First-principles data

LAK on r²SCAN geometries run on amorphous In-Ga-Zn oxide (In:Ga:Zn = 2:3:1), Ga atom (bonded to 5 O; 3.68 Å from the defect) at an O vacancy holding one H (charge -1; as H on metal; the missing O was bonded to 2 In, 1 Ga and 1 Zn; nearest metals In at 2.1 Å, Zn at 2.1 Å, Ga at 2.3 Å, In at 2.9 Å and Ga at 3.4 Å) (remark: such values missed their lab check; a learned potential made the glass; it may ionize in a larger cell; metals trap two of the electrons, and in HSE06 such forms are almost never as stable as charge +1) finished: quadrupole coupling C_Q of ⁷¹Ga = -21.1 MHz
LAK on r²SCAN geometries run on amorphous multicomponent oxide with In, Ga and Zn cations in a mole ratio of 4:1:1, Ga atom (bonded to 4 O; 2.44 Å from the defect) at an O vacancy with one H 4.0 Å away (charge -1; as H on metal; the missing O was bonded to 4 In; the metals nearest to the vacant site are In at 1.7 Å, In at 1.9 Å, In at 2.0 Å, Zn at 3.7 Å and Ga at 3.8 Å) (remark: such values missed their lab check; a learned potential made the glass; metals trap two of the electrons, and in HSE06 such forms are almost never as stable as charge +1) finished: quadrupole coupling C_Q of ⁷¹Ga = 14.7 MHz